Calculated properties

Calculations on a C atom (bonded to 1 F at 1.48 Å and 3 Si at 1.88 to 1.90 Å; bonded to the added F; 1.1 Å into the 4H-SiC from the interface at the C face (000-1) of 4H-SiC) at a C dangling bond (backed by three Si) with added F (charge 0; 0.4 Å into the 4H-SiC from the interface at the C face (000-1) of 4H-SiC) in a stack of Al2O3/4H-SiC(0001) stack with hybrid DFT (HSE06) (remark: one small model of the interface; includes a wider rearrangement of the stack) yield a q_C (IAO, ground state) of -0.52 e. With harmonic transition-state theory on optB88-vdW//rev-vdW-DF2, we obtain for the reaction RuCp2* → Ru(cyclo[CCHCHCHCH])(Cp)* + H* on Al-terminated RuAl(100) precovered with 16.1 H per nm² (1.61 nm² cell) (remark: the same calculation in rev-vdW-DF2 missed its lab check on clean surfaces' barriers; the barrier may be too high, as the path starts above the reactants' lowest state; the barrier may be too low, as DFT didn't follow the whole path; may be too fast, as any rise to the separated fragments isn't counted) a decadic logarithm of the forward rate coefficient in s⁻¹ at 200 °C of 3.8, a decadic logarithm of the forward rate coefficient in s⁻¹ at 300 °C of 5.3 and a decadic logarithm of the forward rate coefficient in s⁻¹ at 400 °C of 6.4. Calculations on amorphous InGaZnO_x (In/Ga/Zn molar ratio 2/1/1) (defect-free, quenched sample 8) with r2SCAN ΔSCF (remark: such values missed their lab check; a learned potential made the glass) yield an offset of the average oxygen 1s minus indium 3d binding-energy difference from the crystalline In2O3 value of 0.07 eV, a change in the average O 1s − Ga 2p binding energy difference relative to crystalline β-Ga2O3 of -0.45 eV and an offset of the average oxygen 1s minus zinc 2p binding-energy difference from the crystalline ZnO value of -0.55 eV. Calculations on Zn_Hf point defect close to the interface of amorphous HfO2 on amorphous InGaZn4O7 (1.1 Å into the amorphous HfO2 from interface 2, at a site bonded to 6 O) with hybrid DFT (HSE06) (remark: one site in one model; a metastable level; involves a charge at which the stack's own anions bond to each other; this method missed its lab check) yield a (0/-1) charge transition level above the VBM of amorphous InGaZn4O7 of 1.51 eV, an E_C − E_t (0/-1, a-InGaZn4O7) of 0.96 eV, a (0/-1) charge transition level above the VBM of amorphous HfO2 of 1.50 eV and an E_C − E_t (0/-1, a-HfO2) of 4.06 eV. With rev-vdW-DF2, we obtain for C2H2* → CHC* + H*, Al/Cu-terminated η2-CuAl(001), axes b < c < a a d(C–H) at the transition state for the bond being cleaved of 1.67 Å, an imaginary frequency of the transition state (magnitude, rigid slab) of 821 cm^-1, a net Bader charge on the adsorbate in the activated complex of -2.17 e and a ΔE_ZPE‡ for the forward reaction of -0.17 eV. With PBEsol ΔSCF on r2SCAN+rVV10 geometries, we obtain for an As atom (in a molecule with no bond to the surface; bonded to 3 C) of intact adsorbed AsEt3 on SiO2(101) (α-cristobalite, single SiOH: 4.9 nm⁻²) (coverage 0.61 per nm²) (remark: its lab check passed, but had no case like this; its calibration, in a metal, may not carry over) a BE(As 3d5/2) relative to E_vac of the surface prior to adsorption (single-line experimental calibration) of 47.27 eV. With rev-vdW-DF2, we obtain for an ordered monolayer of the phosphonic acid C8H19O3P (R-PO(OH)2 → RPO3H* + ½ H2, R = octyl) on clean Re(0001) (3.81 molecules per nm², 1 per cell) (remark: this kind of calculation missed its lab check; such tilts were far too large) a chain tilt θ_t away from the perpendicular to the surface of 50 °. Calculations on HF + W(O)2(OH)(NHW(O)2(OH)) → W(O)2(OH)(NH2) + W(O)2F(OH) (in water) (undissociated molecules at 1 mol/L in pure water, no explicit solvent) with r2SCAN-D4/SMD//B3LYP-D4 (remark: checked against only a few measurements; the continuum hydrates HF too weakly) yield a G(products) − G(reactants) at 25 °C of -71.9 kJ/mol. Calculations on nickel interstitial migration in W (space group Pm-3n) with RPBE on r2SCAN geometries (remark: the same calculation in r2SCAN missed its lab check) yield a highest saddle-point energy relative to the substitutional solute of 4.66 eV. With rev-vdW-DF2//r2SCAN+rVV10, we obtain for the reaction N-InMe2* + N2H4 → N-InMe(NHNH2)* + CH4 (co-reactant's ligand exchange; following N-H* + InMe3 → N-InMe2* + CH4; the grafted In is bonded to one N and two NH2 of the surface) on β-Si3N4(0001) terminated with 6.0 NH2 and 6.0 NH groups per nm² (1.50 nm² cell) (remark: not checked against measurements) an energy of reaction ΔE_r (reactants and products both separated) of -0.51 eV, an E(separated products) − E(separated reactants) at the best site found of -0.89 eV, an energy of the adsorbed products relative to the separated reactants, prior to desorption of -0.69 eV and a desorption energy of the gaseous byproduct of 0.19 eV. Calculations on the fragmentation of surface-bound SiH3SiH into SiH3 and SiH adsorbates on ZrSi2(021) (Si as the terminating layer, unit cell edges c < a < b) with RPBE//rev-vdW-DF2 (remark: a bond is so stretched that an adsorbate may be little more than its pieces; the barrier may be far too high, as the path may not begin at the reactant's lowest pose; the path may not begin at the reactant's pose) yield a forward activation barrier from the adsorbed reactant of 0.43 eV. With r2SCAN+rVV10, we obtain for a freestanding Hf0.5Zr0.5O2 membrane with (110) faces and 8 cation layers, derived from the monoclinic P21/c polymorph (Hf and Zr in alternate planes, with 3 HF taken up on each face per 38 Å² cell) (remark: not checked against measurements; sensitive to the arrangement of H) a mean Bader charge of the cations in cation layer 7 from the higher-vacuum-level face of 2.68 e and a mean Bader charge of the cations in cation layer 8 from the higher-vacuum-level face of 2.71 e. Calculations on a surface O atom (bonded to 2 Hf, and to Cl of the adsorbate; level with the adsorbate-free surface's top heavy atom) beside reacted ClF3 (split into ClF2 (on Hf and O) and F (on Hf)) on OH-terminated m-HfO2(001) (7.6 bridging OH nm⁻²) (coverage 0.95 per nm²) with r2SCAN on r2SCAN+rVV10 geometries (remark: other products may be lower; less sure, as electrons probably drifted into a level that the hole pulls down) yield a final-state Bader charge of O, including the core-hole charge of -0.56 e. With r2SCAN+rVV10, we obtain for the reaction Ta-N + HBr → Ta-Br + H-N of one molecule with one Ta-N bond in Ta3N5 in the amorphous state (at one 1.9 Å bond picked for a low transition state, with the attacked Ta bonded to 6 N, and the leaving N to 2 Ta at an angle of 145° to the bond, in the product) (remark: a learned potential made the glass; other bonds change too; the molecule splits at another bond first; the attacked bond doesn't fully break) a Ta–N distance (attacked atom to leaving atom) of 2.15 Å, a Ta–Br_mol distance at the attacked Ta of 2.62 Å, a d(Br_molecule–H_transferred) of 2.78 Å and a distance of the transferred hydrogen atom from the leaving nitrogen atom of 1.03 Å. Calculations on the reaction O-H* + Ta(OEt)5 → O-Ta(OEt)4* + EtOH (first ligand exchange) on hydroxylated α-Al2O3(0001) surface with 15.3 nm⁻² of bridging OH (1.37 nm² cell) with r2SCAN+rVV10 yield a vacuum-aligned highest occupied eigenvalue of the initial slab of -5.57 eV, a pre-reaction slab LUMO (vs. vacuum) of -0.60 eV, a highest occupied level of the slab relative to the vacuum level after the reaction and removal of any gaseous product of -5.02 eV and an energy of the slab's lowest unoccupied state relative to the vacuum level after reaction and removal of any gas-phase product of -0.84 eV. Calculations on interstitial O near the interface of amorphous ZrO2 on amorphous SiO2 (0.8 Å into the amorphous ZrO2 from interface 1, bonded to 2 O at charge +2, bonded to 3 Zr at charge -2) with hybrid DFT (HSE06) (remark: one site in one model; its depth differs with its charge; this method missed its lab check) yield an isotropic O-17 hyperfine coupling constant of the atom with the largest spin density, charge state -1 of -59.5 MHz. Calculations on one N atom on free-standing graphene with a divacancy rebuilt as three pentagons and three heptagons with rev-vdW-DF2 on r2SCAN+rVV10 geometries (remark: barely checked against measurements) yield a BE at the most stable site (vs. gas-phase atom, positive if bound) of 3.92 eV, a formation energy at the deepest site with ½ N2 as reference of 1.19 eV and a ΔE_trap at the deepest site (relative to a pristine-sheet adatom, negative if trapped) of -3.14 eV. With DFT (r2SCAN), we obtain for polar orthorhombic (Pca21) ZrO2 with Sr on 6.25% of the cation sites and compensating vacancies on 3.12% of the O sites ((111) film at 0% biaxial strain, one quasi-random Zr30Sr2O62 cell, uniform polarization reversal with oxygen crossing the cation planes, through Pbcm) (remark: the same calculation in r2SCAN+rVV10 missed its lab check; real films switch at far lower fields) an intrinsic coercive field from max. dE/dP along the path, forward switching of 16.5 MV/cm and an E_c,int from the path's maximum slope, backward direction of 15.5 MV/cm. Calculations on the ligand transfer F* + BBr3 → Br* + BFBr2, which hands Br to a top In atom (originally bonded to 6 F) on (01-12) InF3 (1.17 nm² cell) with HSE06-D3(BJ)//r2SCAN+rVV10 (remark: not checked against measurements) yield an energy of the most strongly bound state found relative to the separated reactants of -2.77 eV and a reaction energy from the most strongly bound state found to the separated products of 1.50 eV. With harmonic transition-state theory on r2SCAN+rVV10//rev-vdW-DF2, we obtain for the reaction MoCp(CO)2(NO)* → MoCp(CO)(NO)* + CO* on Mo(321) precovered with 10.8 NH per nm² (1.67 nm² cell) (remark: the same calculation in rev-vdW-DF2 missed its lab check on clean surfaces' barriers; the saddle has no imaginary mode on a rigid slab; an earlier saddle may be higher; may be too fast, as any rise to the separated fragments isn't counted) a decadic logarithm of the reactive sticking coefficient at 300 °C in the absence of blocking by the layer of 0.0. With HSE06 ΔSCF on r2SCAN geometries, we obtain for a hydrogen–scandium defect pair (H(i)–Sc(Zr)) in monoclinic O2Zr (space group P21/c) (charge 0, atom: O with 1 H at 0.99 Å, 1 Sc at 2.19 Å, 2 Zr at 2.19 to 2.27 Å and 1 O at 2.60 Å, 1.0 Å from the defect) (remark: such values missed their lab check) an O 1s XPS chemical shift vs. the equivalent site in the defect-free crystal of 1.91 eV and an O 1s core-level binding energy shift relative to the average over O sites in the perfect crystal of 1.66 eV. Calculations on a hydrogen–gallium defect pair (H(i)–Ga(As)) in zinc-blende AsGa (charge 0, spin 1/2, about Cs symmetry, nucleus: Ga with 1 H at 1.69 Å and 3 Ga at 2.37 to 2.57 Å, part of the defect and with the most spin) with DD-PBE0 on HSE06 geometries yield a Voronoi spin population of the atom of 0.194 electrons. With rev-vdW-DF2, we obtain for the reaction (Cp)* → cyclo[CCHCHCHCH]* + H* on Si-terminated NiSi2(111) precovered with 5.2 CH3 per nm² (1.15 nm² cell) a d(C–H) at the transition state for the bond being cleaved of 1.71 Å, an imaginary frequency of the transition state (magnitude, rigid slab) of 891 cm^-1, a net Bader charge on the adsorbate in the activated complex of -1.56 e and a ΔE_ZPE‡ for the forward reaction of -0.18 eV. With DFT (r2SCAN), we obtain for S on O's site next to Zn on Ga's site in β-Ga2O3 (space group C2/m) (charge +1, on the O site with 3 Ga at 1.84 to 1.94 Å and the Ga site with 6 O at 1.94 to 2.07 Å) (remark: such values missed their lab check) an initial-state ΔBE(O 1s) vs. defect-free crystal (single atom at r = 2.2 Å from defect center) of -0.09 eV, an initial-state ΔBE(O 1s) vs. defect-free crystal (single atom at r = 2.3 Å from defect center) of 0.27 eV, an initial-state ΔBE(O 1s) vs. defect-free crystal (single atom at r = 2.4 Å from defect center) of -0.14 eV, an initial-state ΔBE(O 1s) vs. defect-free crystal (single atom at r = 2.5 Å from defect center) of 0.06 eV, an initial-state ΔBE(O 1s) vs. defect-free crystal (single atom at r = 2.9 Å from defect center) of 2.41 eV and an initial-state O 1s core-level binding-energy shift relative to the perfect crystal (single atom 3.1 Å from the defect center, lower value of the 2 inequivalent sites at that distance) of 0.20 eV.